Simulation summary

A Ge-for-Si substitution adjacent to a vanadium-for-Si substitution in 4H-silicon carbide (4H polytype, charge 0, spin 1/2, on the hexagonal site of Si and the quasi-cubic site of Si, about Cs symmetry, nucleus: Si with 4 C at 1.86 to 1.89 Å, 3.13 Å from the atom with the most spin, mean of 2 alike) was studied in HSE06 (remark: the isotropic part lacks core polarization), where its principal ²⁹Si hyperfine value (smallest in size) equals -21.4 MHz, its principal ²⁹Si hyperfine value (middle in size) equals -21.8 MHz and its principal ²⁹Si hyperfine value (largest in size) equals -26.4 MHz.